Simulation summary

Crystal  Case  Functional  Shortest Mo–O bond length, q = -4 [Å]  off-center displacement of Mo (charge state -4) [Å]
sinoite (disilicon dinitride oxide)  substitutional molybdenum on the silicon site  r2SCAN  1.96  0.79